First-principles data

1. Sn₅Ge₆C in Cm, No. 8, neutral carbon self-interstitial, cell size N_atoms = 36: HSE electronic DOS in a window of about ±0.4 eV centered on the Fermi energy 0.042 states/eV per atom